Calculated properties

1. initially clean β-Si3N4(10-10) with 0.8 N/nm² replaced by Cl (3 Cl per N), reaction N(surface) + 3 HCl(g) → 3 Cl(surface) + NH3(g), 1.32 nm² cell: (RPA+rSE)@PBEsol//r²SCAN+rVV10 (remark: not checked against measurements; a rebuilt layer, which a real surface needn't reach) cumulative average reaction energy up to this coverage, starting from zero -6.76 eV
2. F/Mo(100) with 1.3 F atoms nm⁻² adsorbed on the originally clean surface, reaction F(g) → F(surface), 0.79 nm² cell: rev-vdW-DF2//r²SCAN+rVV10 (remark: r2SCAN+rVV10 missed its lab check; a rebuilt layer, which a real surface needn't reach; r2SCAN+rVV10's magnetism here may be an artefact) cumulative average reaction energy up to this coverage, starting from zero -5.51 eV
3. amorphous HfO2 with 6.7 OH per nm², after replacing 1.7 OH per nm² by F, reaction OH(surface) + 1/2 F2(g) → F(surface) + 1/2 O2(g) + 1/2 H2(g), 1.20 nm² cell: r²SCAN+rVV10 (remark: not checked against measurements; one patch of a glass that a learned potential made) cumulative average reaction energy up to this coverage, starting from zero -0.95 eV
4. Br/Pt(111) with 7.5 Br atoms nm⁻² adsorbed on the originally clean surface, reaction 1/2 Br2(g) → Br(surface), 0.80 nm² cell: rev-vdW-DF2//r²SCAN+rVV10 (remark: r2SCAN+rVV10 missed its lab check; a rebuilt layer, which a real surface needn't reach; r2SCAN+rVV10's magnetism here may be an artefact) cumulative average reaction energy up to this coverage, starting from zero -1.24 eV, mean reaction energy between 5.0 nm⁻² and this coverage -0.91 eV
5. formerly bare AlN(10-10) after exchanging 4.3 N per nm² for Br at 3 Br per N, reaction N(surface) + 3 HBr(g) → 3 Br(surface) + NH3(g), 0.93 nm² cell: HSE06//r²SCAN+rVV10 (remark: not checked against measurements; a rebuilt layer, which a real surface needn't reach) cumulative average reaction energy up to this coverage, starting from zero -2.78 eV, mean reaction energy between 3.2 nm⁻² and this coverage -1.03 eV
6. initially unpassivated, dimerized silicon (100) in the buckled p(2×2) structure, after adsorbing 5.1 fluorine atoms per nm², reaction F(g) → F(surface), 1.18 nm² cell: HSE06//r²SCAN+rVV10 (remark: r2SCAN+rVV10 missed its lab check on metals) cumulative average reaction energy up to this coverage, starting from zero -5.55 eV
7. initially unpassivated, dimerized germanium (100) in the buckled p(2×2) structure, after adsorbing 3.1 hydrogen atoms per nm², reaction H(g) → H(surface), 1.28 nm² cell: rev-vdW-DF2//r²SCAN+rVV10 (remark: r2SCAN+rVV10 missed its lab check on metals) cumulative average reaction energy up to this coverage, starting from zero -2.84 eV
8. Br/Al(110) with 2.2 Br atoms nm⁻² adsorbed on the originally clean surface, reaction Br(g) → Br(surface), 0.90 nm² cell: RPBE//r²SCAN+rVV10 (remark: r2SCAN+rVV10 missed its lab check) cumulative average reaction energy up to this coverage, starting from zero -2.89 eV
9. Cl-substituted, OH-terminated amorphous Al2O3 (rearranged, 0.9 OH nm⁻² replaced), reaction OH(surface) + HCl(g) → Cl(surface) + H2O(g), 1.11 nm² cell: RPBE//r²SCAN+rVV10 (remark: not checked against measurements; one patch of a glass that a learned potential made) cumulative average reaction energy up to this coverage, starting from zero -0.31 eV
10. Si0.5Ge0.5(100)-(2×1), with one H on each dimer atom, after replacing 4.9 H per nm² by Br, reaction H(surface) + 1/2 Br2(g) → Br(surface) + 1/2 H2(g), 1.23 nm² cell: r²SCAN+rVV10 (remark: this method missed its lab check on metals; one random arrangement of the alloy) cumulative average reaction energy up to this coverage, starting from zero -1.39 eV
11. rearranged form of fluorinated rutile TiO2(110), with terminal F and bridging F, after replacing 1.7 O per nm² by 2 F each, reaction O(surface) + F2(g) → 2 F(surface) + 1/2 O2(g), 1.15 nm² cell: RPBE//r²SCAN+rVV10 (remark: not checked against measurements; a rebuilt layer, which a real surface needn't reach; sensitive to the slab's thickness) cumulative average reaction energy up to this coverage, starting from zero -3.92 eV
12. TiN (100) surface, bare before adsorption, with 8.4 × 10¹⁴ Br atoms/cm² adsorbed, reaction 1/2 Br2(g) → Br(surface), 0.71 nm² cell: r²SCAN+rVV10 (remark: not checked against measurements) cumulative average reaction energy up to this coverage, starting from zero -1.90 eV, mean reaction energy between 5.6 nm⁻² and this coverage -1.13 eV
13. initially bare Cu(111), after adsorbing 13.7 Cl per nm², reaction 1/2 Cl2(g) → Cl(surface), 0.66 nm² cell: r²SCAN+rVV10 (remark: this method missed its lab check; a rebuilt layer, which a real surface needn't reach) cumulative average reaction energy up to this coverage, starting from zero -1.63 eV, mean reaction energy between 9.1 nm⁻² and this coverage -1.04 eV
14. hydroxylated monoclinic ZrO2(-111), with 4.5 bridging OH per nm², after adsorbing 1.5 HF per nm², reaction HF(g) → HF(surface, split or whole), 1.33 nm² cell: HSE06//r²SCAN+rVV10 (remark: not checked against measurements; a rebuilt layer, which a real surface needn't reach) cumulative average reaction energy up to this coverage, starting from zero -1.65 eV, mean reaction energy between 0.8 nm⁻² and this coverage -1.63 eV
15. initially bare bixbyite Y2O3(111), after adsorbing 4.6 HCl per nm², reaction HCl(g) → HCl(surface, split or whole), 1.94 nm² cell: RPA@PBEsol//r²SCAN+rVV10 (remark: not checked against measurements; a rebuilt layer, which a real surface needn't reach) cumulative average reaction energy up to this coverage, starting from zero -2.40 eV
16. hydroxyl-terminated bixbyite In2O3(111) (3.4 bridging OH nm⁻²) with an additional 2.3 HF nm⁻² adsorbed, reaction HF(g) → HF(surface, split or whole), 1.78 nm² cell: r²SCAN+rVV10 (remark: not checked against measurements; a rebuilt layer, which a real surface needn't reach) cumulative average reaction energy up to this coverage, starting from zero -1.59 eV, mean reaction energy between 1.1 nm⁻² and this coverage -1.55 eV
17. Ir(111), with a quarter layer of O in fcc hollows (2×2), after adsorbing 11.8 Cl per nm², reaction HCl(g) → Cl(surface) + 1/2 H2(g), 1.02 nm² cell: rev-vdW-DF2//r²SCAN+rVV10 (remark: r2SCAN+rVV10 missed its lab check; a rebuilt layer, which a real surface needn't reach; r2SCAN+rVV10's magnetism here may be an artefact) cumulative average reaction energy up to this coverage, starting from zero -0.12 eV
18. O/W(110) with 7.1 O atoms nm⁻² adsorbed on the originally clean surface, reaction 1/2 O2(g) → O(surface), 0.85 nm² cell: r²SCAN+rVV10 (remark: this method missed its lab check) cumulative average reaction energy up to this coverage, starting from zero -4.53 eV, mean reaction energy between 4.7 nm⁻² and this coverage -4.53 eV
19. Cl-covered cubic TaN(100) at a coverage of 1.3 Cl atoms/nm², starting from the clean surface, reaction Cl(g) → Cl(surface), 0.77 nm² cell: RPBE//r²SCAN+rVV10 (remark: not checked against measurements; the starting surface has a lower form) cumulative average reaction energy up to this coverage, starting from zero -3.81 eV
20. α-MoO3(010) following HF adsorption on the bare surface to θ = 5.4 nm⁻², reaction HF(g) → HF(surface, split or whole), 1.29 nm² cell: (RPA+rSE)@PBEsol//r²SCAN+rVV10 (remark: not checked against measurements; a rebuilt layer, which a real surface needn't reach; rSE may overbind here; the slab may be too thin) cumulative average reaction energy up to this coverage, starting from zero -0.57 eV
21. InGaZnO4 (amorphous, initially bare) after O → S substitution at 12.0 nm⁻², reaction O(surface) + H2S(g) → S(surface) + H2O(g), 1.16 nm² cell: RPBE//r²SCAN+rVV10 (remark: not checked against measurements; a rebuilt layer, which a real surface needn't reach; one patch of a glass that a learned potential made; the slab may be too thin) cumulative average reaction energy up to this coverage, starting from zero -0.75 eV, mean reaction energy between 7.7 nm⁻² and this coverage -0.51 eV
22. α-cristobalite SiO2(101) (initially 4.9 F/nm²) after 0.6 (O → 2 F) exchanges per nm², reaction O(surface) + F2(g) → 2 F(surface) + 1/2 O2(g), 1.63 nm² cell: HSE06//r²SCAN+rVV10 (remark: not checked against measurements) cumulative average reaction energy up to this coverage, starting from zero -3.86 eV
23. WZ-ZnO(10-10) (clean surface + 8.9 H_ads per nm²), reaction H(g) → H(surface), 1.34 nm² cell: RPBE//r²SCAN+rVV10 (remark: not checked against measurements) cumulative average reaction energy up to this coverage, starting from zero -2.50 eV